Simulation summary

β-gallium sesquioxide, carbon substituting for oxygen, charge +3, spin 1/2, on the O site with 3 Ga at a mean 1.91 Å, about C1 symmetry, nucleus: Ga with 5 O at 1.88 to 2.04 Å, 2.48 Å from the atom with the most spin / HSE06 (remark: this charge is never the stable one; the isotropic part lacks core polarization) / ⁶⁹Ga principal hyperfine coupling constant (smallest in magnitude): -17.1 MHz / ⁶⁹Ga A-tensor eigenvalue of intermediate magnitude: -37.8 MHz / gallium-69 hyperfine parameter along the principal axis of strongest coupling: -40.2 MHz
wurtzite gallium mononitride, sodium substituting for gallium, charge +1, spin 3/2, about C3v symmetry, nucleus: Ga with 4 N at 1.92 to 1.96 Å, 1.96 Å from the atom with the most spin, mean of 3 alike / HSE06 (remark: the isotropic part lacks core polarization) / ⁶⁹Ga principal hyperfine coupling constant (smallest in magnitude): -29.2 MHz / ⁶⁹Ga A-tensor eigenvalue of intermediate magnitude: -31.7 MHz / gallium-69 hyperfine parameter along the principal axis of strongest coupling: -32.4 MHz